Simulation summary

Al-N glass (50 at.% N, balance Al), Zr incorporated on the Al site (Zr_Al) by HSE06 (remark: this method missed its lab check in oxides; a learned potential made the glass; only 3 of 6 sites gave a value; often inside a band) → site-to-site standard deviation of the vertical transition level (+1 → 0) relative to the valence band maximum 0.22 eV